## As1 Ga3 Sb2 [P63mc]
PET-OMat-S (machine-learned potential) results
V/N: 28.0 Å^3/atom